Computed values

rubidium silver titanium selenide RbAg₃TiSe₄ (space group P-43m) by r²SCAN+rVV10 → average volume of rubidium atoms by Bader partitioning 30.4 Å³, average volume of silver atoms by Bader partitioning 26.0 Å³, average volume of titanium atoms by Bader partitioning 10.7 Å³, average volume of selenium atoms by Bader partitioning 35.8 Å³
rubidium gallium chloride RbGaCl₄ (space group Pnma) by r²SCAN+rVV10 → shortest Ga–Cl bond length 2.17 Å, shortest Rb–Cl bond length 3.30 Å
zirconium silver carbide Zr₂AgC (space group R-3m) by DFT-r2SCAN → DOS at E_F 0.61 per eV per atom
C9H24Ga2N2 (space group P2/c) by r²SCAN+rVV10 shifted to the HSE06 gap → threshold energy for direct absorption of 1 per micrometer 6.18 eV, calculated blueshift of the absorption onset from the bandgap 0.06 eV, threshold energy for direct absorption of 10 per micrometer 6.84 eV, α_dir(589 nm) 0.00 per μm, photovoltaic efficiency limit of a 0.5 μm film from direct optical transitions 0.0 %
cesium rubidium copper selenide CsRbCu₂Se₂ (space group P2₁/m) by r²SCAN+rVV10 → hull distance 1 meV per atom, cohesion energy 3.36 eV atom⁻¹, ρ 4.15 g/cc
Y₃Ni₂Ga₉ intermetallic (space group Immm) by DFT-r2SCAN → mean atoms-in-molecules (AIM) charge on Y 1.60 e, mean atoms-in-molecules (AIM) charge on Ni -0.59 e, mean atoms-in-molecules (AIM) charge on Ga -0.40 e
lithium europium nitride Li₄EuN₂ (space group I4₁/amd) by DFT-r2SCAN → magnitude of C_Q(N) 0.366 MHz, highest ν_NQR(N) 0.329 MHz
ScAg8 (space group I4/mmm) by DFT-r2SCAN → formation enthalpy -0.05 eV atom⁻¹
Sc₂At₃ (space group C2/m) by r²SCAN+rVV10 → average volume of scandium atoms by Bader partitioning 18.1 Å³, average volume of astatine atoms by Bader partitioning 49.0 Å³
Zr2VNi9 (space group P4/mmm) by DFT-r2SCAN → mean atoms-in-molecules (AIM) charge on Zr 1.57 e, mean atoms-in-molecules (AIM) charge on V 1.12 e, mean atoms-in-molecules (AIM) charge on Ni -0.47 e
CaLaY2As4 (space group P2/m) by r²SCAN+rVV10 → 450 nm reflectance 29 %, 550 nm reflectance 27 %, 633 nm reflectance 28 %, 650 nm reflectance 29 %
BaCuGa6 (space group P4/mmm) by DFT-r2SCAN → ρλ along the worst axis 30.2 ×10⁻¹⁶ Ω m²